Calculated properties

compound; symmetry; method; remark; surface energy γ [J/m^2]
(211) Ag2BaGeS4 surface; Ama2; r2SCAN+rVV10; -; 0.59
(10-11) C3Ca3Se surface; P-6m2; r2SCAN meta-GGA; may be polar; 0.93